{"formula": "YNiSb0.486Bi0.514", "sg": "F-43m", "case": "random alloy", "xc": "r2SCAN meta-GGA", "mean nearest neighbour distances (Ni–Sb) [Å]": 2.74, "mean nearest neighbour distances (Ni–Bi) [Å]": 2.80}
{"formula": "antimony(III) sulfide (Sb2S3)", "sg": "#12", "case": "tellurium dopant on an antimony site, 4i site at (0.01, 0, 0.29)", "xc": "r²SCAN+rVV10 with HSE06 band edges", "emission width at 300 K (hole capture at charge -3) [eV]": 0.31}
{"formula": "ordered Cd0.5Zn0.5S", "sg": "#115", "case": "nitrogen dopant on a sulfur site", "xc": "r²SCAN with HSE06 band edges", "unpaired electrons (charge 0)": 1, "unpaired electrons (charge -1)": 0.00}
{"formula": "N2H7GaF4(110) surface", "sg": "#12", "case": "terminated by H over H and NH2", "xc": "r²SCAN+rVV10", "tensile surface stress averaged over directions [N/m]": 0.2}
{"formula": "tungstenite (tungsten disulphide)", "sg": "#194", "case": "complex of a chlorine dopant on a sulfur site and a nitrogen dopant on a sulfur site", "xc": "HSE06 hybrid DFT", "net spin moment (charge 0) [μB]": 0}
{"formula": "magnesite (magnesium carbonate)", "case": "interstitial lithium", "xc": "r²SCAN with HSE06 band edges", "remark": "further charges may be stable", "transition level above valence band (+1/0) [eV]": 4.98, "transition level below conduction band (+1/0) [eV]": 2.19}
{"formula": "cubic scandium(III) oxide", "case": "complex of a silicon dopant on a scandium site and a silicon dopant on a scandium site", "xc": "r2SCAN meta-GGA", "metastable transition level above valence band (+2/+1) [eV]": 4.07, "metastable transition level above valence band (+1/0) [eV]": 4.18, "metastable transition level above valence band (0/-1) [eV]": 4.47, "metastable transition level above valence band (-1/-2) [eV]": 4.42}
{"formula": "CuSc3S(001) surface", "sg": "#63", "case": "terminated by Sc over S", "xc": "r2SCAN meta-GGA", "work function [eV]": 3.27}